Relaxed structures from a DFT study of Sc on Si's site at the C core of the Lomer edge dislocation in SiC (F-43m)

They can include metastable forms and reference structures, such as a clean host or a free molecule. Learned potentials proposed many of the starting structures, and made any amorphous part.

The defect in the dipole's cell (C280ScSi279, net moment 0.8 μB), relaxed in r2SCAN:
560
Lattice="15.3561 -15.482 -1.5404 15.3562 15.482 1.5401 0 0 12.3218" pbc="T T T"
C 23.544 -3.807 -0.103
Si 15.33 -13.814 0.001
C 16.979 -12.721 0.001
C 13.931 -12.643 0
Si 15.753 -9.396 0
Si 18.832 -9.442 0
Si 12.74 -9.323 0
Si 9.729 -9.213 0
C 20.43 -8.357 -0.001
C 14.277 -8.267 0
C 17.315 -8.304 0
C 8.187 -8.199 0
C 11.27 -8.211 0
Si 6.649 -5.165 0
Si 9.725 -5.165 0
Si 12.732 -5.075 0
Si 15.728 -4.991 -0.001
Si 18.822 -4.946 0.001
Si 21.979 -4.891 -0.011
Si 25.109 -4.892 -0.011
C 8.187 -4.179 0
C 5.18 -4.061 0.001
C 11.195 -4.061 0
C 14.158 -3.906 0
C 17.205 -3.859 0
C 20.33 -3.788 0.004
C 26.758 -3.788 0.005
Si 7.038 -1.042 0
Si 9.336 -1.042 0
Si 4.186 -0.676 0.001
Si 12.187 -0.675 0
Si 1.142 -0.579 0.001
Si 15.232 -0.578 0
Si 18.325 -0.506 0
Si 28.762 -0.506 0.001
Si 21.468 -0.336 0.005
Si 25.621 -0.336 0.006
C 15.089 -14.897 1.542
Si 14.084 -11.56 1.543
Si 17.131 -11.629 1.541
C 18.763 -10.561 1.541
C 15.67 -10.487 1.541
C 12.679 -10.377 1.541
Si 8.187 -7.187 1.54
Si 11.272 -7.191 1.54
Si 14.288 -7.199 1.54
Si 17.328 -7.192 1.54
Si 20.439 -7.203 1.54
Si 23.544 -7.207 1.541
C 6.641 -6.179 1.541
C 9.734 -6.179 1.54
C 12.777 -6.121 1.54
C 15.785 -6.083 1.54
C 18.865 -6.076 1.54
C 21.986 -6.046 1.54
Si 8.187 -3.177 1.54
Si 5.255 -3.019 1.541
Si 11.12 -3.019 1.54
Si 14.025 -2.822 1.54
Si 17.063 -2.755 1.54
Si 20.196 -2.638 1.54
Si 26.893 -2.638 1.541
Sc 23.544 -2.378 1.54
C 6.774 -2.051 1.541
C 9.601 -2.051 1.54
C 3.941 -1.757 1.541
C 12.434 -1.756 1.54
C 15.438 -1.665 1.54
C 18.495 -1.601 1.54
C 28.592 -1.601 1.541
C 21.524 -1.352 1.54
C 25.564 -1.353 1.541
Si 6.242 1.437 1.541
Si 10.131 1.438 1.54
Si 3.059 1.601 1.541
Si 13.315 1.602 1.54
Si 16.4 1.669 1.54
Si 19.415 1.77 1.54
Si 27.672 1.769 1.541
Si 22.254 2.077 1.54
Si 24.833 2.076 1.541
C 8.188 2.408 1.541
C 4.786 2.655 1.541
C 11.588 2.655 1.541
C 14.752 2.76 1.541
C 17.8 2.839 1.54
C 20.7 3.044 1.54
C 26.388 3.044 1.54
C 23.544 3.319 1.54
Si 6.623 5.946 1.54
Si 9.752 5.946 1.54
Si 12.899 6.04 1.541
Si 15.978 6.086 1.541
Si 18.991 6.159 1.54
Si 22.002 6.27 1.54
C 8.188 7.106 1.54
C 11.301 7.125 1.54
C 14.416 7.177 1.541
C 17.454 7.215 1.541
C 20.461 7.271 1.541
Si 18.998 10.407 1.541
Si 12.91 10.536 1.542
Si 16.003 10.491 1.541
C 14.526 11.622 1.542
C 17.573 11.575 1.541
Si 15.326 -13.815 3.083
C 16.977 -12.722 3.082
C 13.93 -12.642 3.086
Si 15.752 -9.396 3.081
Si 18.831 -9.442 3.081
Si 12.739 -9.323 3.081
Si 9.729 -9.212 3.081
C 20.43 -8.357 3.081
C 14.277 -8.267 3.081
C 17.315 -8.304 3.081
C 8.188 -8.198 3.081
C 11.27 -8.211 3.081
Si 6.649 -5.165 3.081
Si 9.725 -5.165 3.081
Si 12.732 -5.075 3.081
Si 15.728 -4.99 3.081
Si 18.822 -4.946 3.079
Si 21.979 -4.891 3.092
Si 25.11 -4.892 3.093
C 8.187 -4.179 3.081
C 5.18 -4.061 3.081
C 11.195 -4.061 3.08
C 14.158 -3.906 3.08
C 17.205 -3.859 3.079
C 20.33 -3.788 3.076
C 26.758 -3.788 3.077
Si 7.038 -1.042 3.081
Si 9.336 -1.042 3.081
Si 4.186 -0.676 3.081
Si 12.187 -0.675 3.08
Si 1.142 -0.579 3.081
Si 15.232 -0.578 3.08
Si 18.325 -0.506 3.08
Si 28.762 -0.506 3.081
Si 21.467 -0.335 3.075
Si 25.621 -0.336 3.076
C 5.904 0.378 3.081
C 10.47 0.378 3.081
C 2.811 0.519 3.082
C 13.563 0.519 3.081
C 16.642 0.585 3.081
C 19.714 0.706 3.096
C 27.373 0.706 3.097
C 22.718 1.061 3.079
C 24.369 1.061 3.08
Si 8.187 3.58 3.081
Si 4.912 3.763 3.081
Si 11.462 3.763 3.081
Si 14.599 3.853 3.081
Si 17.647 3.922 3.082
Si 20.606 4.094 3.081
Si 26.481 4.094 3.082
Si 23.544 4.28 3.081
C 6.598 4.782 3.081
C 9.777 4.782 3.081
C 12.968 4.921 3.081
C 16.061 4.995 3.082
C 19.052 5.105 3.081
C 22.013 5.266 3.081
C 25.075 5.265 3.081
Si 11.292 8.279 3.081
Si 14.403 8.29 3.081
Si 17.443 8.284 3.081
Si 20.458 8.292 3.081
C 9.745 9.436 3.081
C 12.866 9.406 3.081
C 15.946 9.398 3.081
C 18.954 9.361 3.081
Si 14.668 12.726 3.082
Si 17.705 12.66 3.081
C 16.293 13.817 3.081
C 23.544 -3.807 3.184
C 15.074 -14.903 4.621
Si 14.082 -11.56 4.624
Si 17.129 -11.63 4.622
C 18.762 -10.562 4.621
C 15.669 -10.487 4.622
C 12.678 -10.376 4.622
Si 8.187 -7.186 4.621
Si 11.272 -7.19 4.621
Si 14.288 -7.198 4.621
Si 17.327 -7.192 4.621
Si 20.433 -7.211 4.626
Si 23.544 -7.212 4.624
C 6.641 -6.179 4.621
C 9.734 -6.179 4.621
C 12.777 -6.121 4.621
C 15.785 -6.083 4.621
C 18.864 -6.076 4.621
C 21.973 -6.058 4.631
Si 8.187 -3.177 4.621
Si 5.251 -3.018 4.621
Si 11.123 -3.019 4.621
Si 14.035 -2.821 4.62
Si 17.09 -2.758 4.618
Si 20.251 -2.668 4.613
Si 26.838 -2.668 4.614
Si 23.545 -2.574 4.619
C 6.772 -2.051 4.621
C 9.603 -2.051 4.621
C 3.934 -1.758 4.621
C 12.44 -1.757 4.62
C 15.456 -1.667 4.62
C 18.547 -1.606 4.618
C 28.54 -1.607 4.62
C 21.752 -1.473 4.61
C 25.336 -1.474 4.611
Si 6.241 1.437 4.622
Si 10.133 1.437 4.621
Si 3.057 1.601 4.622
Si 13.317 1.601 4.621
Si 16.404 1.668 4.622
Si 19.416 1.771 4.627
Si 27.671 1.77 4.629
Si 22.253 2.076 4.618
Si 24.834 2.076 4.62
C 8.188 2.408 4.621
C 4.785 2.655 4.622
C 11.59 2.655 4.621
C 14.754 2.759 4.622
C 17.802 2.84 4.626
C 20.7 3.045 4.623
C 26.387 3.045 4.623
C 23.544 3.317 4.621
Si 6.623 5.946 4.622
Si 9.752 5.946 4.622
Si 12.9 6.04 4.622
Si 15.979 6.087 4.622
Si 18.992 6.16 4.621
Si 22.002 6.27 4.621
C 8.188 7.106 4.622
C 11.301 7.125 4.622
C 14.416 7.177 4.622
C 17.454 7.215 4.622
C 20.461 7.271 4.621
Si 18.998 10.407 4.622
Si 12.91 10.536 4.62
Si 16.003 10.492 4.622
C 14.526 11.622 4.621
C 17.573 11.575 4.621
Si 15.319 -13.819 6.162
C 16.972 -12.725 6.161
C 13.92 -12.65 6.161
Si 15.752 -9.395 6.161
Si 18.829 -9.445 6.163
Si 12.739 -9.322 6.162
Si 9.728 -9.211 6.161
C 20.428 -8.361 6.164
C 14.277 -8.266 6.161
C 17.315 -8.304 6.161
C 8.188 -8.197 6.161
C 11.27 -8.21 6.161
Si 6.648 -5.164 6.162
Si 9.725 -5.164 6.161
Si 12.734 -5.074 6.161
Si 15.731 -4.989 6.16
Si 18.822 -4.949 6.159
Si 21.966 -4.887 6.16
Si 25.123 -4.887 6.16
C 8.187 -4.179 6.161
C 5.178 -4.061 6.162
C 11.196 -4.06 6.161
C 14.162 -3.906 6.161
C 17.212 -3.859 6.16
C 20.337 -3.79 6.159
C 26.75 -3.791 6.161
C 23.544 -3.695 6.178
Si 7.037 -1.041 6.161
Si 9.337 -1.042 6.161
Si 4.181 -0.677 6.162
Si 12.192 -0.676 6.161
Si 1.131 -0.581 6.162
Si 15.243 -0.581 6.16
Si 18.349 -0.515 6.159
Si 28.738 -0.515 6.161
Si 21.546 -0.372 6.155
Si 25.542 -0.372 6.156
C 5.901 0.377 6.161
C 10.473 0.377 6.161
C 2.804 0.516 6.162
C 13.57 0.517 6.161
C 16.657 0.58 6.16
C 19.752 0.678 6.161
C 27.335 0.678 6.162
C 22.726 1.064 6.16
C 24.361 1.064 6.161
Si 8.187 3.579 6.162
Si 4.911 3.762 6.162
Si 11.464 3.762 6.162
Si 14.601 3.852 6.162
Si 17.649 3.922 6.163
Si 20.608 4.096 6.161
Si 26.48 4.095 6.162
Si 23.544 4.28 6.161
C 6.597 4.781 6.162
C 9.778 4.781 6.162
C 12.969 4.92 6.162
C 16.062 4.995 6.163
C 19.053 5.106 6.162
C 22.014 5.266 6.162
C 25.074 5.266 6.162
Si 11.298 8.271 6.167
Si 14.404 8.29 6.162
Si 17.443 8.284 6.162
Si 20.458 8.293 6.161
C 9.758 9.423 6.172
C 12.867 9.405 6.162
C 15.946 9.398 6.162
C 18.954 9.361 6.162
Si 14.641 12.724 6.16
Si 17.694 12.66 6.161
C 16.274 13.815 6.161
C 15.074 -14.903 7.702
Si 14.082 -11.561 7.699
Si 17.128 -11.631 7.701
C 18.76 -10.565 7.701
C 15.669 -10.487 7.7
C 12.678 -10.377 7.701
Si 8.187 -7.186 7.702
Si 11.273 -7.19 7.701
Si 14.289 -7.198 7.701
Si 17.328 -7.192 7.701
Si 20.435 -7.208 7.701
Si 23.544 -7.211 7.701
C 6.641 -6.179 7.702
C 9.734 -6.179 7.702
C 12.778 -6.12 7.701
C 15.787 -6.082 7.701
C 18.867 -6.075 7.701
C 21.987 -6.041 7.701
Si 8.187 -3.176 7.702
Si 5.25 -3.018 7.702
Si 11.124 -3.018 7.701
Si 14.038 -2.821 7.701
Si 17.094 -2.758 7.701
Si 20.256 -2.669 7.701
Si 26.832 -2.67 7.702
Si 23.545 -2.543 7.701
C 6.771 -2.05 7.702
C 9.603 -2.051 7.701
C 3.932 -1.758 7.702
C 12.442 -1.758 7.701
C 15.46 -1.668 7.701
C 18.555 -1.609 7.701
C 28.532 -1.61 7.702
C 21.768 -1.479 7.701
C 25.319 -1.48 7.702
Si 6.239 1.436 7.701
Si 10.135 1.436 7.701
Si 3.053 1.599 7.702
Si 13.321 1.6 7.701
Si 16.411 1.664 7.701
Si 19.433 1.757 7.701
Si 27.655 1.757 7.702
Si 22.254 2.076 7.701
Si 24.834 2.076 7.702
C 8.188 2.407 7.701
C 4.782 2.654 7.701
C 11.592 2.653 7.701
C 14.759 2.757 7.701
C 17.811 2.832 7.701
C 20.702 3.044 7.701
C 26.386 3.044 7.701
C 23.544 3.316 7.701
Si 6.622 5.943 7.703
Si 9.753 5.943 7.703
Si 12.902 6.037 7.703
Si 15.978 6.087 7.702
Si 18.992 6.161 7.701
Si 22.002 6.271 7.701
C 8.188 7.104 7.704
C 11.303 7.12 7.705
C 14.416 7.177 7.702
C 17.454 7.216 7.702
C 20.461 7.272 7.702
Si 18.996 10.408 7.702
Si 12.91 10.533 7.701
Si 15.999 10.493 7.702
C 14.519 11.623 7.702
C 17.569 11.576 7.702
Si 15.326 -13.815 9.241
C 16.976 -12.723 9.241
C 13.929 -12.643 9.237
Si 15.752 -9.396 9.241
Si 18.829 -9.445 9.24
Si 12.739 -9.323 9.241
Si 9.729 -9.212 9.241
C 20.428 -8.361 9.238
C 14.277 -8.267 9.241
C 17.315 -8.305 9.241
C 8.187 -8.198 9.242
C 11.27 -8.211 9.241
Si 6.649 -5.164 9.242
Si 9.725 -5.164 9.242
Si 12.734 -5.074 9.241
Si 15.731 -4.989 9.241
Si 18.822 -4.949 9.242
Si 21.965 -4.887 9.243
Si 25.123 -4.887 9.243
C 8.187 -4.179 9.242
C 5.178 -4.061 9.242
C 11.196 -4.06 9.241
C 14.162 -3.906 9.241
C 17.212 -3.859 9.241
C 20.337 -3.791 9.242
C 26.751 -3.791 9.243
C 23.544 -3.695 9.224
Si 7.037 -1.041 9.242
Si 9.337 -1.042 9.241
Si 4.181 -0.677 9.242
Si 12.192 -0.676 9.241
Si 1.131 -0.581 9.243
Si 15.243 -0.581 9.241
Si 18.349 -0.515 9.242
Si 28.738 -0.515 9.243
Si 21.546 -0.371 9.246
Si 25.543 -0.372 9.247
C 5.901 0.377 9.242
C 10.473 0.377 9.242
C 2.804 0.516 9.242
C 13.57 0.517 9.241
C 16.657 0.58 9.241
C 19.752 0.678 9.241
C 27.335 0.678 9.241
C 22.726 1.064 9.242
C 24.361 1.063 9.243
Si 8.187 3.577 9.242
Si 4.91 3.761 9.242
Si 11.464 3.761 9.241
Si 14.603 3.851 9.241
Si 17.649 3.922 9.239
Si 20.608 4.096 9.24
Si 26.48 4.095 9.241
Si 23.543 4.281 9.241
C 6.597 4.779 9.242
C 9.778 4.779 9.242
C 12.971 4.917 9.241
C 16.062 4.994 9.24
C 19.053 5.105 9.241
C 22.014 5.266 9.241
C 25.074 5.266 9.241
Si 11.296 8.274 9.242
Si 14.403 8.29 9.242
Si 17.442 8.285 9.242
Si 20.458 8.293 9.242
C 9.744 9.441 9.242
C 12.865 9.406 9.242
C 15.944 9.399 9.242
C 18.953 9.362 9.242
Si 14.636 12.723 9.242
Si 17.692 12.66 9.242
C 16.27 13.813 9.242
C 15.089 -14.897 10.782
Si 14.083 -11.56 10.78
Si 17.131 -11.629 10.782
C 18.763 -10.561 10.781
C 15.67 -10.487 10.781
C 12.679 -10.377 10.781
Si 8.187 -7.187 10.782
Si 11.272 -7.191 10.782
Si 14.288 -7.199 10.781
Si 17.327 -7.192 10.781
Si 20.433 -7.211 10.777
Si 23.544 -7.212 10.778
C 6.641 -6.179 10.782
C 9.734 -6.179 10.782
C 12.777 -6.121 10.781
C 15.785 -6.084 10.781
C 18.864 -6.076 10.781
C 21.973 -6.058 10.771
Si 8.187 -3.177 10.782
Si 5.251 -3.019 10.782
Si 11.123 -3.019 10.782
Si 14.035 -2.821 10.782
Si 17.09 -2.758 10.783
Si 20.25 -2.668 10.788
Si 26.838 -2.668 10.79
Si 23.545 -2.574 10.783
C 6.772 -2.05 10.782
C 9.603 -2.051 10.782
C 3.934 -1.758 10.783
C 12.44 -1.757 10.782
C 15.456 -1.667 10.782
C 18.547 -1.606 10.783
C 28.54 -1.607 10.784
C 21.751 -1.473 10.791
C 25.337 -1.474 10.792
Si 6.24 1.437 10.782
Si 10.133 1.437 10.781
Si 3.056 1.6 10.782
Si 13.317 1.601 10.781
Si 16.404 1.667 10.78
Si 19.417 1.77 10.774
Si 27.671 1.77 10.775
Si 22.253 2.076 10.783
Si 24.834 2.076 10.784
C 8.188 2.407 10.782
C 4.784 2.654 10.782
C 11.59 2.654 10.782
C 14.755 2.759 10.781
C 17.802 2.839 10.777
C 20.7 3.045 10.78
C 26.387 3.045 10.78
C 23.544 3.317 10.781
Si 6.622 5.943 10.781
Si 9.753 5.943 10.781
Si 12.902 6.037 10.78
Si 15.979 6.086 10.781
Si 18.992 6.16 10.781
Si 22.002 6.27 10.781
C 8.188 7.104 10.78
C 11.303 7.12 10.779
C 14.416 7.177 10.782
C 17.454 7.215 10.782
C 20.461 7.272 10.782
Si 18.996 10.408 10.782
Si 12.91 10.533 10.784
Si 15.999 10.493 10.783
C 14.519 11.623 10.783
C 17.569 11.575 10.783
C 5.904 0.378 12.322
C 10.47 0.378 12.322
C 2.811 0.518 12.323
C 13.564 0.519 12.322
C 16.642 0.585 12.321
C 19.714 0.706 12.305
C 27.373 0.705 12.307
C 22.719 1.061 12.322
C 24.369 1.061 12.323
Si 8.187 3.579 12.322
Si 4.912 3.762 12.322
Si 11.463 3.762 12.322
Si 14.6 3.853 12.321
Si 17.647 3.922 12.32
Si 20.607 4.094 12.321
Si 26.481 4.094 12.322
Si 23.543 4.281 12.321
C 6.598 4.781 12.322
C 9.777 4.781 12.322
C 12.968 4.92 12.322
C 16.061 4.995 12.322
C 19.052 5.105 12.322
C 22.013 5.266 12.321
C 25.075 5.265 12.322
Si 11.298 8.271 12.317
Si 14.404 8.29 12.323
Si 17.443 8.284 12.322
Si 20.458 8.292 12.322
C 9.758 9.424 12.312
C 12.867 9.405 12.322
C 15.946 9.398 12.322
C 18.954 9.361 12.322
Si 14.641 12.724 12.325
Si 17.694 12.66 12.323
C 16.274 13.815 12.324
